ZrSiC2 (P63mc) (-1.5% uniaxial strain along [0001]) was studied in r2SCAN, where its mean transverse strain equals 0.394 %.
trigonal NbW2MoS8 (P3m1) was studied in PBE+D3(BJ), where its density equals 6.386 g/cm³, its mean distance to the nearest neighbour equals 2.419 Å, its lattice constant a equals 3.187 Å, its lattice constant c equals 24.03 Å and its mean distance from the Nb site to its 6 nearest neighbours equals 2.441 Å.
Pb3BrI5 (P3m1) was studied in rVV10, where its calculated band gap equals 1.95 eV.
monoclinic GaAl3P2As2 (Pm) (+1.6% uniaxial strain parallel to [001]) was studied in PBEsol, where its longest distance from P to its first shell of neighbours equals 2.398 Å and its mean transverse strain equals -0.397 %.
Within vdW-DF-cx, rhombohedral Pb2SSe (R-3m) is found to have an elastic constant C33 of 78.11 GPa, an elastic constant C44 of 48.53 GPa, a Poisson's ratio (Hill average) of 0.264, a longitudinal speed of sound in a polycrystal of 3.487 km/s, a transverse speed of sound in a polycrystal of 1.974 km/s and an elastic Debye temperature of 215.4 K.
Within LDA, tetragonal MoGeSi (I4mm) is found to have a density of states within about 0.2 eV of the Fermi level of 0.122 states/eV per atom.
monoclinic K2SnGeO4 (C2) was studied in SevenNet-0 (machine-learned potential), where its lowest optical phonon at the zone centre (negative if imaginary) equals 49.99 cm⁻¹.
rhombohedral Mg4Sn2SiGeO12 (R3) was studied in rigid-ion Morse (force field), where its shear modulus (Hill average) equals 99.93 GPa, its Young's modulus (Hill average) equals 258.0 GPa, its elastic constant C11 equals 353.5 GPa, its elastic constant C12 equals 136.1 GPa, its elastic constant C13 equals 131.8 GPa and its elastic constant C33 equals 344.9 GPa.
cubic NbCoPb (F-43m) (biaxially strained by +4.5% in the (110) plane) was studied in GLLB-SC, where its calculated smallest direct gap equals 0.562 eV.
Within PBEsol, cubic Mo4GaSe8 (biaxially strained by -0.5% in the (111) plane) is found to have a magnetic moment of 0.07 μB/atom.
Within PBE, cubic Fe4C (Pm-3m) (nonmagnetic calculation) is found to have a volume of 10.1 Å³/atom.
MnP-type nickel monosilicide (external pressure of 8 GPa) was studied in r2SCAN, where its longest distance from Si to its first shell of neighbours equals 2.611 Å and its change in volume equals -4.050 %.